Crystal; Symmetry; Case; Functional; Remark; Result; experiment
SnPtS2Se2; C2/m; -; rev-vdW-DF2; -; density of electronic states g(E) within roughly 0.2 eV on either side of the Fermi level 0.046 states/eV per atom; -
indium monobismuthide; -; film with its surfaces parallel to the (100) planes, about 12 Å thick, with antimony in place of the outermost bismuth; PBEsol; -; density of electronic states g(E) within roughly 0.2 eV on either side of the Fermi level 0.437 states/eV per atom; -
S-MgCuAl2; -; (001) surface, slab thickness = 14.1 Å; PBEsol; -; density of electronic states g(E) within roughly 0.2 eV on either side of the Fermi level 0.377 states/eV per atom; -
bcc indium metal; -; (110) surface, slab thickness = 7.9 Å; PW91; doubtful; density of electronic states g(E) within roughly 0.2 eV on either side of the Fermi level 0.452 states/eV per atom; -
PrHg2; P6/mmm; (11-20) surface, slab thickness = 5.1 Å; r2SCAN; not the ground state; "density of electronic states g(E) within roughly 0.2 eV on either side of the Fermi level 1.595 states/eV per atom; spin polarisation of the electronic states near the Fermi level 47.04 %; maximum atom-resolved spin moment 2.549 μB"; -
PdAuSn8; C222; (010) surface, slab thickness = 5.8 Å; optB88-vdW; doubtful; density of electronic states g(E) within roughly 0.2 eV on either side of the Fermi level 0.196 states/eV per atom; -
CdI2-type ferrous bromide; -; -; r²SCAN+rVV10; -; "density of electronic states g(E) within roughly 0.2 eV on either side of the Fermi level 0.812 states/eV per atom; mean Fermi velocity ⟨v_F⟩ 1.586 10⁵ m/s; spin polarisation of the electronic states near the Fermi level -100 %; maximum atom-resolved spin moment 3.577 μB"; ordered moment = 4.4 μB (hexagonal, for Fe, neutron diffraction)
Ti2CN; P-3m1; (10-10) surface, 5.2 Å film; PBE; -; density of electronic states g(E) within roughly 0.2 eV on either side of the Fermi level 0.769 states/eV per atom; -